When orthorhombic AgNi₃Zn₄ (Cmmm, #65) is calculated with MACE-MPA-0 (machine-learned potential), the G_Hill is 37.09 GPa and the E_Hill is 100.8 GPa.

We ran MACE-MPA-0 (machine-learned potential) on cubic As₃Ga₄P (P4̄3m, #215) and found that its G_Hill is 38.44 GPa, its E_Hill is 97.71 GPa, its energy of mixing ΔE_mix (reference states: GaAs and GaP, both in space group F4̄3m) is 2.563 meV/atom, its Voigt-Reuss-Hill Poisson ratio ν_VRH is 0.271, its Vickers hardness predicted by an empirical model is 5.804 GPa and its longitudinal wave speed cL in a polycrystal is 5.024 km s⁻¹.

We ran SevenNet-0 (machine-learned potential) on trigonal CMoTi (P3m1, #156) and found that its G_Hill is 91.11 GPa, its E_Hill is 237.7 GPa, its elastic constant C11 is 330.9 GPa, its elastic constant C12 is 118.7 GPa, its elastic constant C13 is 141.2 GPa and its elastic constant C33 is 363.3 GPa.

When orthorhombic AlAs₃GaIn₂P (Pmm2, #25) is calculated with PET-OMat-S (machine-learned potential), the G_Hill is 32.00 GPa, the E_Hill is 80.98 GPa, the energy of mixing ΔE_mix (reference states: In₂GaAlAs₄ and In₂GaAlP₄, both in space group Pmm2) is 9.300 meV/atom, the Voigt-Reuss-Hill Poisson ratio ν_VRH is 0.265, the Vickers hardness predicted by an empirical model is 4.832 GPa and the longitudinal wave speed cL in a polycrystal is 4.618 km s⁻¹.

We ran PET-OMat-S+D3(BJ) (machine-learned potential) on monoclinic Al₂GaIn₃S₃Se₃ (Cm, #8) and found that its G_Hill is 18.11 GPa, its E_Hill is 45.44 GPa, its highest Γ-point phonon frequency of the simulation cell is 369.3 cm^-1 and its energy of mixing ΔE_mix (reference states: InGaSSe and InAlSSe, both in space group P3m1) is -3.372 meV/atom.

We ran PET-OMAD-S (machine-learned potential) on In4Ga2Al2Sb3As5 (Pm) and found that its G_Hill is 23.39 GPa, its E_Hill is 60.95 GPa, its highest Γ-point phonon frequency of the simulation cell is 344.4 cm^-1 and its energy of mixing ΔE_mix (reference states: In₂GaAlAs₄ and In₂GaAlSb₄, both in space group R3m) is 26.69 meV/atom.

When SnSi5Ge6 (P3m1) is calculated with GFN1-xTB (tight binding), the G_Hill is 33.92 GPa, the E_Hill is 87.95 GPa, the elastic constant C11 is 120.6 GPa, the elastic constant C12 is 50.21 GPa and the elastic constant C13 is 42.71 GPa.

We ran PET-OMat-S (machine-learned potential) on trigonal AlGa₅P₃Sb₃ (P3m1, #156) and found that its G_Hill is 31.26 GPa, its E_Hill is 79.04 GPa, its elastic constant C11 is 99.35 GPa, its elastic constant C12 is 37.38 GPa, its elastic constant C13 is 27.90 GPa and its elastic constant C33 is 118.4 GPa.

We ran SevenNet-0 (machine-learned potential) on Sc2GeSiO7 (Cm) and found that its G_Hill is 57.34 GPa, its E_Hill is 151.7 GPa, its highest Γ-point phonon frequency of the simulation cell is 1040 cm^-1, its Voigt-Reuss-Hill Poisson ratio ν_VRH is 0.323, its longitudinal wave speed cL in a polycrystal is 7.694 km s⁻¹ and its transverse acoustic velocity vT in polycrystalline form is 3.935 km s⁻¹.

We ran SevenNet-l3i5 (machine-learned potential) on orthorhombic HfO₈TiV₂ (Immm, #71) and found that its G_Hill is 89.85 GPa, its E_Hill is 237.5 GPa, its highest Γ-point phonon frequency of the simulation cell is 766.7 cm^-1, its energy of mixing ΔE_mix (reference states: TiVO₄ and HfVO₄, both in space group Cmmm) is -0.163 meV/atom, its Voigt-Reuss-Hill Poisson ratio ν_VRH is 0.322 and its longitudinal wave speed cL in a polycrystal is 7.707 km s⁻¹.

When AuTlGa (Imma) is calculated with PET-OMAD-S (machine-learned potential), the G_Hill is 12.14 GPa, the E_Hill is 34.35 GPa, the highest Γ-point phonon frequency of the simulation cell is 171.1 cm^-1, the Voigt-Reuss-Hill Poisson ratio ν_VRH is 0.415, the longitudinal wave speed cL in a polycrystal is 2.576 km s⁻¹ and the transverse acoustic velocity vT in polycrystalline form is 0.981 km s⁻¹.

When Cd4SO3 (Pm-3m) is calculated with MACE-MPA-0 (machine-learned potential), the G_Hill is 40.91 GPa, the E_Hill is 109.8 GPa, the highest Γ-point phonon frequency of the simulation cell is 352.3 cm^-1, the Voigt-Reuss-Hill Poisson ratio ν_VRH is 0.342, the longitudinal wave speed cL in a polycrystal is 4.867 km s⁻¹ and the transverse acoustic velocity vT in polycrystalline form is 2.388 km s⁻¹.

When cubic GeSn₇ (P4̄3m, #215) is calculated with GFN1-xTB (tight binding), the G_Hill is 16.98 GPa, the E_Hill is 46.59 GPa, the ΔE_mix vs. Fd3̄m Ge and Fd3̄m Sn is -123.3 meV/atom, the Voigt-Reuss-Hill Poisson ratio ν_VRH is 0.372, the Vickers hardness predicted by an empirical model is 2.564 GPa and the longitudinal wave speed cL in a polycrystal is 3.807 km s⁻¹.

We ran PET-OMat-S (machine-learned potential) on orthorhombic BrMnP (Pca2₁, #29) (remark: not the ground state) and found that its G_Hill is 41.59 GPa, its E_Hill is 106.7 GPa, its Voigt-Reuss-Hill Poisson ratio ν_VRH is 0.282, its longitudinal wave speed cL in a polycrystal is 4.991 km s⁻¹, its transverse acoustic velocity vT in polycrystalline form is 2.748 km s⁻¹ and its ΘD (elastic) is 357.0 K.

We ran DFT-r2SCAN on rhombohedral GaO₃Sc (R32, #155) and found that its G_Hill is 90.09 GPa, its E_Hill is 236.3 GPa, its elastic constant C11 is 356.8 GPa, its elastic constant C12 is 166.5 GPa, its elastic constant C13 is 134.4 GPa and its elastic constant C33 is 307.5 GPa.

We ran DFT-PBEsol on beta-tritin tetranitride (P6₃/m, #176) and found that its G_Hill is 31.37 GPa, its E_Hill is 86.27 GPa, its elastic constant C11 is 142.8 GPa, its elastic constant C12 is 108.9 GPa, its elastic constant C13 is 71.43 GPa and its elastic constant C33 is 257.8 GPa. In experiments on Sn3N4 (γ, spinel, Fd-3m), the shear modulus is 64 GPa (nanoindentation).